DFT results

Ta<sub>2</sub>TiN<sub>4</sub> [C2/m, monoclinic] was studied in DFT (r2SCAN), where its density equals 9.80 g/cm³, its energy above competing phases equals 92 meV/atom, its cohesive energy equals 7.04 eV/atom and its states at Fermi level equals 0.33 per eV per atom.
Within r2SCAN+rVV10, TiSb<sub>2</sub> [I4/mcm, tetragonal] is found to have a density of 7.53 g/cm³, an energy above competing phases of -50 meV/atom, a cohesive energy of 3.95 eV/atom and a states at Fermi level of 0.18 per eV per atom.
Within DFT (r2SCAN), Zr<sub>2</sub>RhTe<sub>6</sub> [P-3m1, trigonal] is found to have a density of 6.54 g/cm³, an energy above competing phases of 21 meV/atom, a cohesive energy of 4.23 eV/atom and a states at Fermi level of 0.34 per eV per atom.
PaCuSr<sub>2</sub>O<sub>6</sub> [P2<sub>1</sub>/c, monoclinic] was studied in DFT (r2SCAN), where its density equals 6.47 g/cm³, its energy above competing phases equals 71 meV/atom and its cohesive energy equals 5.86 eV/atom.
Sc4Se3SCl4 [Pm] was studied in r2SCAN+D4, where its density equals 3.27 g/cm³ and its energy above competing phases equals 56 meV/atom.
Zr<sub>2</sub>Hf<sub>2</sub>CsN<sub>5</sub> [P-3m1, trigonal] was studied in r2SCAN+rVV10, where its density equals 8.84 g/cm³, its energy above competing phases equals 62 meV/atom, its cohesive energy equals 6.71 eV/atom and its states at Fermi level equals 0.18 per eV per atom.
TiW2Au [P4/nmm] was studied in DFT (r2SCAN), where its density equals 15.74 g/cm³, its energy above competing phases equals 8 meV/atom, its cohesive energy equals 6.25 eV/atom and its states at Fermi level equals 0.30 per eV per atom.
In the lab, CrCl3 (hexagonal) shows a density of 2.87 g/cm³ (298 K). In the lab, CrCl3 (phase not stated) shows a cohesive energy of 3.19 eV per atom (heats of formation). rhombohedral CrCl<sub>3</sub> [R-3, rhombohedral] was studied in r2SCAN+rVV10, where its density equals 2.98 g/cm³, its energy above competing phases equals -301 meV/atom and its cohesive energy equals 3.51 eV/atom.